Simulation summary

Ba2ORbSb (P4/mmm)
functional: PBEsol
incompressibility: 39 GPa

HfZr4 (Immm)
functional: r²SCAN
incompressibility: 97 GPa